{"formula": "trigonal Cl6LiPbY", "sg": "P-31c", "xc": "r2SCAN+rVV10", "electric field gradient V_zz at Li [×10²¹ V/m²]": -0.015, "(V_xx − V_yy)/V_zz at the Li site": 0.00, "abs(C_Q) for Li [MHz]": 0.015, "highest zero-field quadrupole resonance frequency of the Li nuclei [MHz]": 0.007, "electric field gradient V_zz at Pb [×10²¹ V/m²]": -0.45, "(V_xx − V_yy)/V_zz at the Pb site": 0.00}
{"formula": "tetragonal O4VZr", "sg": "I4_1md", "xc": "r2SCAN+U", "electric field gradient V_zz at Zr [×10²¹ V/m²]": 9.59, "(V_xx − V_yy)/V_zz at the Zr site": 0.10, "abs(C_Q) for Zr [MHz]": 40.8, "highest zero-field quadrupole resonance frequency of the Zr nuclei [MHz]": 12.2, "electric field gradient V_zz at V [×10²¹ V/m²]": 8.04, "(V_xx − V_yy)/V_zz at the V site": 0.93}
{"formula": "orthorhombic CuLaS2SeSr", "sg": "Cmcm", "xc": "r2SCAN+rVV10", "electric field gradient V_zz at Se [×10²¹ V/m²]": -10.2, "(V_xx − V_yy)/V_zz at the Se site": 0.88, "electric field gradient V_zz at S [×10²¹ V/m²]": 5.18, "(V_xx − V_yy)/V_zz at the S site": 0.02, "abs(C_Q) for S [MHz]": 8.70, "highest zero-field quadrupole resonance frequency of the S nuclei [MHz]": 4.35}
{"formula": "orthorhombic mercuric bromoiodide (HgIBr)", "sg": "Cmc2_1", "xc": "r2SCAN+rVV10", "electric field gradient V_zz at I [×10²¹ V/m²]": 68.5, "(V_xx − V_yy)/V_zz at the I site": 0.05, "abs(C_Q) for I [MHz]": 1139, "highest zero-field quadrupole resonance frequency of the I nuclei [MHz]": 342, "electric field gradient V_zz at Br [×10²¹ V/m²]": 42.5, "(V_xx − V_yy)/V_zz at the Br site": 0.06}
{"formula": "La4Ni2Ga5", "sg": "P2/m", "xc": "r²SCAN", "electric field gradient V_zz at Ni [×10²¹ V/m²]": -5.56, "(V_xx − V_yy)/V_zz at the Ni site": 0.77, "abs(C_Q) for Ni [MHz]": 21.8, "highest zero-field quadrupole resonance frequency of the Ni nuclei [MHz]": 11.9}
{"formula": "hexagonal S6V3W", "sg": "P6_322", "xc": "r²SCAN", "electric field gradient V_zz at W [×10²¹ V/m²]": -11.9, "(V_xx − V_yy)/V_zz at the W site": 0.71, "electric field gradient V_zz at S [×10²¹ V/m²]": 1.77, "(V_xx − V_yy)/V_zz at the S site": 0.12, "abs(C_Q) for S [MHz]": 2.98, "highest zero-field quadrupole resonance frequency of the S nuclei [MHz]": 1.49}
{"formula": "monoclinic Au2Ba8PdRh", "sg": "P2/m", "xc": "r²SCAN", "electric field gradient V_zz at Rh [×10²¹ V/m²]": -2.31, "(V_xx − V_yy)/V_zz at the Rh site": 0.02, "electric field gradient V_zz at Pd [×10²¹ V/m²]": -3.81, "(V_xx − V_yy)/V_zz at the Pd site": 0.31, "abs(C_Q) for Pd [MHz]": 60.8, "highest zero-field quadrupole resonance frequency of the Pd nuclei [MHz]": 17.9}
{"formula": "tetragonal AlRh3Sc2", "sg": "P4/mmm", "xc": "r²SCAN", "electric field gradient V_zz at Sc [×10²¹ V/m²]": 0.10, "(V_xx − V_yy)/V_zz at the Sc site": 0.00, "abs(C_Q) for Sc [MHz]": 0.552, "highest zero-field quadrupole resonance frequency of the Sc nuclei [MHz]": 0.118, "electric field gradient V_zz at Al [×10²¹ V/m²]": -0.91, "(V_xx − V_yy)/V_zz at the Al site": 0.00}
{"formula": "tetragonal FeMgRh14", "sg": "P4/mmm", "xc": "r²SCAN", "electric field gradient V_zz at Mg [×10²¹ V/m²]": 0.08, "(V_xx − V_yy)/V_zz at the Mg site": 0.00, "abs(C_Q) for Mg [MHz]": 0.371, "highest zero-field quadrupole resonance frequency of the Mg nuclei [MHz]": 0.111, "electric field gradient V_zz at Fe [×10²¹ V/m²]": -0.65, "(V_xx − V_yy)/V_zz at the Fe site": 0.00}
{"formula": "orthorhombic AlP3Sr3", "sg": "Cmce", "xc": "r2SCAN+rVV10", "electric field gradient V_zz at Al [×10²¹ V/m²]": 0.71, "(V_xx − V_yy)/V_zz at the Al site": 0.90, "abs(C_Q) for Al [MHz]": 2.50, "highest zero-field quadrupole resonance frequency of the Al nuclei [MHz]": 0.672}
{"formula": "Fe3V(PO4)6", "sg": "R3", "xc": "r2SCAN+U", "electric field gradient V_zz at V [×10²¹ V/m²]": 0.29, "(V_xx − V_yy)/V_zz at the V site": 0.00, "abs(C_Q) for V [MHz]": 0.364, "highest zero-field quadrupole resonance frequency of the V nuclei [MHz]": 0.078}
{"formula": "tetragonal BaCrO10Si4", "sg": "P4/ncc", "xc": "r2SCAN+U", "electric field gradient V_zz at Ba [×10²¹ V/m²]": -1.85, "(V_xx − V_yy)/V_zz at the Ba site": 0.00, "abs(C_Q) for Ba [MHz]": 10.6, "highest zero-field quadrupole resonance frequency of the Ba nuclei [MHz]": 5.28, "electric field gradient V_zz at Cr [×10²¹ V/m²]": 6.81, "(V_xx − V_yy)/V_zz at the Cr site": 0.00}